InGaAlSb3 [P3m1] by r2SCAN meta-GGA (remark: doubtful: the gap is so narrow that the bands may be inverted) => hole effective mass mh* harmonically averaged over directions 0.066 m_0
In2TlCsI4 [P2/m, monoclinic] by DFT-LDA (remark: doubtful) => hole effective mass mh* harmonically averaged over directions 1.069 m_0
ordered PdSi0.5Ge0.5S4 [P-1, triclinic] by HSE06+D3(BJ) => hole effective mass mh* harmonically averaged over directions 0.629 m_0, Voigt–Reuss–Hill shear modulus 37.08 GPa, VRH-averaged elastic modulus E 90.95 GPa, max. Γ phonon freq. (computed cell) 456.1 cm⁻¹, E_mix (ref. PdSiS4 and PdGeS4, both C2/m) 1.896 meV atom⁻¹, Poisson's ratio (Hill) 0.227
BiSbAlS4I [Cm, monoclinic] by DFT-LDA => hole effective mass mh* harmonically averaged over directions 0.754 m_0
Cd2Mg2STeSe2 [Amm2] by DFT (PBEsol) => hole effective mass mh* harmonically averaged over directions 0.332 m_0, Voigt–Reuss–Hill shear modulus 14.84 GPa, VRH-averaged elastic modulus E 40.30 GPa, max. Γ phonon freq. (computed cell) 311.6 cm⁻¹, E_mix (ref. Cd2Mg2SSe3 and Cd2Mg2STe3, both Amm2) 13.28 meV atom⁻¹, Poisson's ratio (Hill) 0.358
NaRbTeBr4Cl2 [C2, monoclinic] by rSCAN (remark: doubtful) => hole effective mass mh* harmonically averaged over directions 4.598 m_0
Ga2CaO4 [Fd-3m, cubic] by r2SCAN meta-GGA => hole effective mass mh* harmonically averaged over directions 3.493 m_0
ZnK2SiS4 [I-4, tetragonal] by r2SCAN+D3(BJ)-ATM (remark: doubtful) => hole effective mass mh* harmonically averaged over directions 1.285 m_0
Po3SeS5 [P1, triclinic] by HSE06+D3(BJ) => hole effective mass mh* harmonically averaged over directions 0.237 m_0, max. Γ phonon freq. (computed cell) 457.8 cm⁻¹, E_mix (ref. PoSe2 and PoS2, both C2/m) 4.781 meV atom⁻¹
Nb2Fe3Sn2 [R3m] by r2SCAN meta-GGA => hole effective mass mh* harmonically averaged over directions 1.040 m_0
CaBaPBr [R3m, rhombohedral] by AM05 (remark: doubtful) => hole effective mass mh* harmonically averaged over directions 0.844 m_0
Zn2AcPAsN3 [Cm, monoclinic] by r2SCAN meta-GGA (remark: doubtful) => hole effective mass mh* harmonically averaged over directions 0.389 m_0